Er-substituted m-phase HfO$_{2}$ (P21/c) with an Er cation fraction of 6.25% and a compensating O-vacancy fraction of 1.56%, fully relaxed Hf$_{30}$Er$_{2}$O$_{63}$ supercell, one special quasi-random structure by GGA-PBEsol => average low-frequency dielectric constant at constant strain 17.9, smallest eigenvalue of the static ε$_{r}$ tensor at zero strain change 15.1, intermediate principal value of the clamped static dielectric tensor 18.4, largest principal static dielectric constant at fixed strain 20.2
tetragonal (P42/nmc) HfO2 with La on 6.25% of the cation sites, Al on 6.25% of the cation sites and compensating vacancies on 3.12% of the O sites, stress-free, one quasi-random Hf28La2Al2O62 cell by LDA (remark: the same calculation in r2SCAN+rVV10 missed its lab check; the tetragonal cell is distorted, and is tetragonal only on average) => average low-frequency dielectric constant at constant strain 25.1, smallest eigenvalue of the static ε$_{r}$ tensor at zero strain change 22.4, intermediate principal value of the clamped static dielectric tensor 25.8, largest principal static dielectric constant at fixed strain 27.0
monoclinic (P21/c) Hf0.5Zr0.5O2 with Y on 6.25% of the cation sites and Ta on 6.25% of the cation sites, clamped to the polar phase's (001) plane at -2% biaxial strain, in its own lowest orientation, one quasi-random Hf14Zr14Y2Ta2O64 cell by r2SCAN+rVV10 (remark: not checked against measurements) => average low-frequency dielectric constant at constant strain 18.0, clamped out-of-plane static dielectric constant with the long axis normal to the film and the 2-fold axis in-plane 15.4, one third of the trace of the optical dielectric tensor 4.78, smallest eigenvalue of the static ε$_{r}$ tensor at zero strain change 15.0, intermediate principal value of the clamped static dielectric tensor 19.1, largest principal static dielectric constant at fixed strain 19.9
Sr-substituted m-phase Hf$_{0.5}$Zr$_{0.5}$O$_{2}$ (P21/c) with a Sr cation fraction of 3.12% and a compensating O-vacancy fraction of 1.56%, epitaxially strained to the (111) plane of the polar phase at +2% biaxial strain, in its own lowest-energy orientation, single Zr$_{16}$Hf$_{15}$SrO$_{63}$ SQS by r²SCAN (remark: not checked against measurements) => average low-frequency dielectric constant at constant strain 20.2, out-of-plane static permittivity at fixed strain, long axis about 55° and twofold axis about 55° from the film normal, with the normal inside the obtuse monoclinic angle 21.3, one third of the trace of the optical dielectric tensor 4.79, smallest eigenvalue of the static ε$_{r}$ tensor at zero strain change 16.9, intermediate principal value of the clamped static dielectric tensor 21.6, largest principal static dielectric constant at fixed strain 22.1
P21/c monoclinic phase of ZrO$_{2}$ with Al dopants on 12.5% of cation sites and Ta co-dopants on 12.5%, fully relaxed Zr$_{24}$Al$_{4}$Ta$_{4}$O$_{64}$ supercell, one special quasi-random structure by HSE => average low-frequency dielectric constant at constant strain 20.0, smallest eigenvalue of the static ε$_{r}$ tensor at zero strain change 16.9, intermediate principal value of the clamped static dielectric tensor 20.6, largest principal static dielectric constant at fixed strain 22.5
t-phase ZrO$_{2}$ (space group P42/nmc) with 6.25 cation% Si, epitaxially strained to the (001) plane of the polar phase at +1% biaxial strain, in its own lowest-energy orientation, single Zr$_{30}$Si$_{2}$O$_{64}$ SQS by LDA (remark: the same calculation in r2SCAN+rVV10 missed its lab check; the tetragonal cell is distorted, and is tetragonal only on average) => average low-frequency dielectric constant at constant strain 35.4, static relative permittivity perpendicular to the film plane, strain held fixed, 4-fold axis lying in the plane 42.5, smallest eigenvalue of the static ε$_{r}$ tensor at zero strain change 20.4, intermediate principal value of the clamped static dielectric tensor 30.6, largest principal static dielectric constant at fixed strain 55.1
monoclinic (P21/c) Hf0.5Zr0.5O2 with Al on 6.25% of the cation sites and compensating vacancies on 1.56% of the O sites, clamped to the polar phase's (001) plane at -3% biaxial strain, in its own lowest orientation, one quasi-random Hf15Zr15Al2O63 cell by LDA (remark: not checked against measurements) => average low-frequency dielectric constant at constant strain 17.6, clamped out-of-plane static dielectric constant with the long axis normal to the film and the 2-fold axis in-plane 15.1, one third of the trace of the optical dielectric tensor 5.09, smallest eigenvalue of the static ε$_{r}$ tensor at zero strain change 14.7, intermediate principal value of the clamped static dielectric tensor 18.1, largest principal static dielectric constant at fixed strain 20.0
TiO$_{2}$ in the rutile structure, (100) film at -3% biaxial strain, space group Pnnm, the ideal rutile cell's axes, single domain at 0 K and fixed strain by GGA-PBEsol (remark: the same calculation in r2SCAN+rVV10 missed its lab check; undoped rutile TiO2 comes out much too soft) => isotropic average of the static dielectric tensor 208, static ε$_{r}$ perpendicular to the film surface 273, zero-frequency relative permittivity along a 273, static κ along the b axis 123, zero-frequency relative permittivity for E ∥ c 229
P42/nmc-phase HfO$_{2}$ whose cation sites are 3.12% Pb and whose O sites are 1.56% vacant, the vacancies compensating the dopant, fully relaxed Hf$_{31}$PbO$_{63}$ supercell, one special quasi-random structure by r2SCAN+rVV10 (remark: this method missed its lab check; the tetragonal cell is distorted, and is tetragonal only on average) => average low-frequency dielectric constant at constant strain 28.0, smallest eigenvalue of the static ε$_{r}$ tensor at zero strain change 22.6, intermediate principal value of the clamped static dielectric tensor 30.3, largest principal static dielectric constant at fixed strain 31.2
SrTiO$_{3}$ (perovskite) with vacancy concentrations of 1/8 V_Sr and 1/8 V_O per formula unit, T = 0 K, single domain, strain fixed at the zero-stress geometry, most favorable configuration found, SG Cm, pseudocubic a ≤ b ≤ c by GGA-PBEsol (remark: the same calculation in r2SCAN+rVV10 missed its lab check; functionals disagree on whether it's polar; the cell is polar, so this may be a frozen ferroelectric's response; omits the quantum motion that keeps real SrTiO3 non-polar) => isotropic average of the static dielectric tensor 135, zero-frequency relative permittivity along a 82.9, static κ along the b axis 82.9, zero-frequency relative permittivity for E ∥ c 238
Be-substituted m-phase ZrO$_{2}$ (P21/c) with a Be cation fraction of 3.12% and a compensating O-vacancy fraction of 1.56%, fully relaxed Zr$_{31}$BeO$_{63}$ supercell, one special quasi-random structure by HSE => average low-frequency dielectric constant at constant strain 19.0, smallest eigenvalue of the static ε$_{r}$ tensor at zero strain change 16.1, intermediate principal value of the clamped static dielectric tensor 19.9, largest principal static dielectric constant at fixed strain 20.9
P42/nmc-phase ZrO$_{2}$ whose cation sites are 6.25% Sr and whose O sites are 3.12% vacant, the vacancies compensating the dopant, epitaxially strained to the (111) plane of the polar phase at -2% biaxial strain, in its own lowest-energy orientation, single Zr$_{30}$Sr$_{2}$O$_{62}$ SQS by r²SCAN (remark: the same calculation in r2SCAN+rVV10 missed its lab check; the tetragonal cell is distorted, and is tetragonal only on average; linear only in small fields; functionals disagree widely) => average low-frequency dielectric constant at constant strain 42.5, out-of-plane static dielectric constant (constant strain, fourfold axis ~55° from the surface normal) 28.2, smallest eigenvalue of the static ε$_{r}$ tensor at zero strain change 23.8, intermediate principal value of the clamped static dielectric tensor 28.2, largest principal static dielectric constant at fixed strain 75.4
vacancy-compensated In-doped Pca2₁ ZrO$_{2}$, In on 6.25% of cation sites and vacancies on 1.56% of O sites, (111)-oriented film at 0% biaxial strain, single Zr$_{30}$In$_{2}$O$_{63}$ special quasirandom structure by LDA (remark: not checked against measurements) => average low-frequency dielectric constant at constant strain 24.3, film k value (static, out-of-plane, fixed strain) 24.1, one third of the trace of the optical dielectric tensor 5.44, ε$_{a}$ at fixed strain (static, long axis) 20.8, clamped static relative permittivity along b 25.7, static relative permittivity ε$_{r}$ along the polar c-axis at constant strain 26.3
rutile TiO2 with 1 Mg for Ti and 1 O vacancy in 8 formula units, lowest arrangement found, (001) film at -2% biaxial strain, space group Cm, the ideal rutile cell's axes a ≤ b, single domain at 0 K and fixed strain by GGA-PBEsol (remark: the same calculation in r2SCAN+rVV10 missed its lab check; the cell is polar, so this may be a frozen ferroelectric's response; undoped rutile TiO2 comes out much too soft) => isotropic average of the static dielectric tensor 94.7, static ε$_{r}$ perpendicular to the film surface 106, zero-frequency relative permittivity along a 89.2, static κ along the b axis 89.2, zero-frequency relative permittivity for E ∥ c 106
ZrO$_{2}$:Ti (Pca2₁, Ti on 6.25% of cation sites), (001)-oriented film at +1% biaxial strain, single Zr$_{30}$Ti$_{2}$O$_{64}$ special quasirandom structure by GGA-PBEsol (remark: not checked against measurements) => average low-frequency dielectric constant at constant strain 30.0, film k value (static, out-of-plane, fixed strain) 31.9, one third of the trace of the optical dielectric tensor 5.62, ε$_{a}$ at fixed strain (static, long axis) 24.6, clamped static relative permittivity along b 33.5, static relative permittivity ε$_{r}$ along the polar c-axis at constant strain 31.9
rocksalt MgO with 1 Mg replaced by Be in a supercell of 16 formula units, SG R3m, relaxed to stress = 0, a$_{pc}$ ≤ b$_{pc}$ ≤ c$_{pc}$, 1 domain, 0 K, const. strain by r2SCAN+rVV10 with PBEsol's Born charges and ε∞ (remark: this method missed its lab check; r2SCAN+rVV10 misses the rise in permittivity seen in real (Be,Mg)O films) => isotropic average of the static dielectric tensor 9.80, zero-frequency relative permittivity along a 9.80, static κ along the b axis 9.80, zero-frequency relative permittivity for E ∥ c 9.80
anatase TiO2 with 1 Ba for Ti and 1 O vacancy in 8 formula units, lowest arrangement found, stress-free, space group P1, the ideal anatase cell's axes a ≤ b, single domain at 0 K and fixed strain by GGA-PBEsol (remark: the same calculation in r2SCAN+rVV10 missed its lab check; the anatase cell is probably only metastable; the anatase cell is partly reconstructed; a very soft mode makes the permittivity uncertain along one axis; functionals disagree over twofold along one direction; functionals give different space groups; the cell is polar, so this may be a frozen ferroelectric's response) => isotropic average of the static dielectric tensor 127, zero-frequency relative permittivity along a 321, static κ along the b axis 36.4, zero-frequency relative permittivity for E ∥ c 22.9
TiO$_{2}$ in the rutile structure with Sb on 1 of the Ti sites and N on 1 of the O sites in 8 formula units, lowest-energy configuration found, relaxed at zero stress, space group Imm2, ideal rutile axes a ≤ b, single domain, clamped, 0 K by LDA (remark: the same calculation in r2SCAN+rVV10 missed its lab check; functionals disagree on how polar it is; undoped rutile TiO2 comes out much too soft) => isotropic average of the static dielectric tensor 140, zero-frequency relative permittivity along a 128, static κ along the b axis 128, zero-frequency relative permittivity for E ∥ c 165
t-phase Hf$_{0.5}$Zr$_{0.5}$O$_{2}$ (space group P42/nmc) with 9.38 cation% Ge, fully relaxed Zr$_{15}$Hf$_{14}$Ge$_{3}$O$_{64}$ supercell, one special quasi-random structure by HSE (remark: the same calculation in r2SCAN+rVV10 missed its lab check; the tetragonal cell is distorted, and is tetragonal only on average; functionals disagree widely) => average low-frequency dielectric constant at constant strain 35.7, smallest eigenvalue of the static ε$_{r}$ tensor at zero strain change 18.0, intermediate principal value of the clamped static dielectric tensor 41.3, largest principal static dielectric constant at fixed strain 47.6
monoclinic (P21/c) ZrO2 with Ce on 6.25% of the cation sites, clamped to the polar phase's (001) plane at -3% biaxial strain, in its own lowest orientation, one quasi-random Zr30Ce2O64 cell by r2SCAN+rVV10 (remark: not checked against measurements; the monoclinic phase is strongly distorted) => average low-frequency dielectric constant at constant strain 21.0, clamped out-of-plane static dielectric constant with the long axis normal to the film and the 2-fold axis in-plane 18.3, one third of the trace of the optical dielectric tensor 5.00, smallest eigenvalue of the static ε$_{r}$ tensor at zero strain change 17.9, intermediate principal value of the clamped static dielectric tensor 19.9, largest principal static dielectric constant at fixed strain 25.1
perovskite SrTiO$_{3}$/CaTiO$_{3}$ (111) superlattice, 2 and 2 cation planes in turn, stress-free, space group P1, pseudocubic axes a ≤ b ≤ c, single domain at 0 K and fixed strain by r2SCAN+rVV10 with PBEsol's Born charges and ε∞ (remark: this method missed its lab check; a very soft mode makes the permittivity uncertain normal to the layers; functionals disagree over twofold along one direction; functionals disagree on whether it's polar; the cell is polar, so this may be a frozen ferroelectric's response; omits the quantum motion that keeps real SrTiO3 non-polar) => isotropic average of the static dielectric tensor 1470, out-of-plane static dielectric constant 2470, zero-frequency relative permittivity along a 1190, static κ along the b axis 1450, zero-frequency relative permittivity for E ∥ c 1760
P42/nmc-phase ZrO$_{2}$ whose cation sites are 3.12% Ba and whose O sites are 1.56% vacant, the vacancies compensating the dopant, epitaxially strained to the (111) plane of the polar phase at +2% biaxial strain, in its own lowest-energy orientation, single Zr$_{31}$BaO$_{63}$ SQS by r2SCAN+rVV10 (remark: this method missed its lab check; the tetragonal cell is distorted, and is tetragonal only on average) => average low-frequency dielectric constant at constant strain 37.2, out-of-plane static dielectric constant (constant strain, fourfold axis ~55° from the surface normal) 28.8, smallest eigenvalue of the static ε$_{r}$ tensor at zero strain change 23.3, intermediate principal value of the clamped static dielectric tensor 32.1, largest principal static dielectric constant at fixed strain 56.3
perovskite BaTiO$_{3}$:Zr (7 Zr_Ti per 8 f.u.), single quasirandom supercell, lattice fixed at its zero-stress parameters, P1 symmetry, a ≤ b ≤ c in pseudocubic notation, single-domain state at 0 K by GGA-PBEsol (remark: the same calculation in r2SCAN+rVV10 missed its lab check; a very soft mode makes the permittivity uncertain along one axis; functionals disagree on whether it's polar; the cell is polar, so this may be a frozen ferroelectric's response) => isotropic average of the static dielectric tensor 148, zero-frequency relative permittivity along a 167, static κ along the b axis 136, zero-frequency relative permittivity for E ∥ c 140
HfO$_{2}$ with the monoclinic P21/c crystal structure, in-plane lattice fixed to the polar phase's (011) plane at +1% biaxial strain, most stable orientation of this phase by r²SCAN (remark: not checked against measurements) => average low-frequency dielectric constant at constant strain 19.3, static permittivity normal to the film (at fixed strain, with its long axis in the film's plane and its twofold axis at about 45° to the film's normal) 21.4, one third of the trace of the optical dielectric tensor 4.60, smallest eigenvalue of the static ε$_{r}$ tensor at zero strain change 14.2, intermediate principal value of the clamped static dielectric tensor 21.4, largest principal static dielectric constant at fixed strain 22.3
tetragonal P42/nmc ZrO$_{2}$ with V substituting 12.5% of the cation sites and N substituting 6.25% of the anion sites, fully relaxed Zr$_{28}$V$_{4}$O$_{60}$N$_{4}$ supercell, one special quasi-random structure by HSE (remark: the same calculation in r2SCAN+rVV10 missed its lab check; the tetragonal cell is distorted, and is tetragonal only on average) => average low-frequency dielectric constant at constant strain 34.7, smallest eigenvalue of the static ε$_{r}$ tensor at zero strain change 20.2, intermediate principal value of the clamped static dielectric tensor 38.2, largest principal static dielectric constant at fixed strain 45.7
Al-substituted m-phase HfO$_{2}$ (P21/c) with an Al cation fraction of 6.25% and a compensating O-vacancy fraction of 1.56%, epitaxially strained to the (001) plane of the polar phase at +2% biaxial strain, in its own lowest-energy orientation, single Hf$_{30}$Al$_{2}$O$_{63}$ SQS by GGA-PBEsol (remark: not checked against measurements) => average low-frequency dielectric constant at constant strain 17.9, static out-of-plane κ at fixed strain, long and twofold axes in the film plane 20.2, one third of the trace of the optical dielectric tensor 4.82, smallest eigenvalue of the static ε$_{r}$ tensor at zero strain change 15.2, intermediate principal value of the clamped static dielectric tensor 18.1, largest principal static dielectric constant at fixed strain 20.4
rutile cell of 8 TiO$_{2}$ formula units in which 2 Ga and 2 Sb occupy Ti sites, lowest arrangement found, stress-free, space group Cmmm, the ideal rutile cell's axes a ≤ b, single domain at 0 K and fixed strain by r2SCAN+rVV10 with PBEsol's Born charges and ε∞ (remark: this method missed its lab check; undoped rutile TiO2 comes out much too soft) => isotropic average of the static dielectric tensor 44.3, zero-frequency relative permittivity along a 25.1, static κ along the b axis 25.1, zero-frequency relative permittivity for E ∥ c 82.8
Ba-substituted m-phase Hf$_{0.5}$Zr$_{0.5}$O$_{2}$ (P21/c) with a Ba cation fraction of 6.25% and a compensating O-vacancy fraction of 3.12%, epitaxially strained to the (111) plane of the polar phase at +2% biaxial strain, in its own lowest-energy orientation, single Hf$_{15}$Zr$_{15}$Ba$_{2}$O$_{62}$ SQS by r²SCAN (remark: not checked against measurements) => average low-frequency dielectric constant at constant strain 20.3, out-of-plane static permittivity at fixed strain, long axis about 55° and twofold axis about 55° from the film normal, with the normal inside the obtuse monoclinic angle 21.4, one third of the trace of the optical dielectric tensor 4.77, smallest eigenvalue of the static ε$_{r}$ tensor at zero strain change 16.9, intermediate principal value of the clamped static dielectric tensor 21.6, largest principal static dielectric constant at fixed strain 22.4
anatase-type TiO$_{2}$ doped with 1 Ti-site Ga and 1 O-site Cl per 16 formula units, energetically most favorable arrangement found, stress-free cell (P1), referred to ideal anatase axes with a ≤ b, mechanically clamped single-domain response at 0 K by GGA-PBEsol (remark: the same calculation in r2SCAN+rVV10 missed its lab check; the cell is polar, so this may be a frozen ferroelectric's response) => isotropic average of the static dielectric tensor 47.7, zero-frequency relative permittivity along a 52.4, static κ along the b axis 62.5, zero-frequency relative permittivity for E ∥ c 28.3
P42/nmc-phase HfO$_{2}$ whose cation sites are 3.12% Mg and whose O sites are 1.56% vacant, the vacancies compensating the dopant, epitaxially strained to the (001) plane of the polar phase at -2% biaxial strain, in its own lowest-energy orientation, single Hf$_{31}$MgO$_{63}$ SQS by r2SCAN+rVV10 (remark: this method missed its lab check; the cell is held, and may deform if free; functionals disagree widely) => average low-frequency dielectric constant at constant strain 51.9, mechanically clamped static dielectric constant in the film's thickness direction, with the fourfold axis in that direction 18.2, smallest eigenvalue of the static ε$_{r}$ tensor at zero strain change 18.0, intermediate principal value of the clamped static dielectric tensor 56.5, largest principal static dielectric constant at fixed strain 81.2
P42/nmc-phase HfO$_{2}$ whose cation sites are 12.5% La and whose O sites are 3.12% vacant, the vacancies compensating the dopant, fully relaxed Hf$_{28}$La$_{4}$O$_{62}$ supercell, one special quasi-random structure by GGA-PBEsol (remark: the same calculation in r2SCAN+rVV10 missed its lab check; the tetragonal cell is distorted, and is tetragonal only on average; linear only in small fields; nearer to cubic than to tetragonal) => average low-frequency dielectric constant at constant strain 34.0, smallest eigenvalue of the static ε$_{r}$ tensor at zero strain change 28.3, intermediate principal value of the clamped static dielectric tensor 30.0, largest principal static dielectric constant at fixed strain 43.6
P42/nmc-phase ZrO$_{2}$ whose cation sites are 6.25% Gd and whose O sites are 1.56% vacant, the vacancies compensating the dopant, epitaxially strained to the (001) plane of the polar phase at +2% biaxial strain, in its own lowest-energy orientation, single Zr$_{30}$Gd$_{2}$O$_{63}$ SQS by r2SCAN+rVV10 (remark: this method missed its lab check; the tetragonal cell is distorted, and is tetragonal only on average; functionals disagree widely) => average low-frequency dielectric constant at constant strain 37.4, static relative permittivity perpendicular to the film plane, strain held fixed, 4-fold axis lying in the plane 34.1, smallest eigenvalue of the static ε$_{r}$ tensor at zero strain change 18.6, intermediate principal value of the clamped static dielectric tensor 32.1, largest principal static dielectric constant at fixed strain 61.5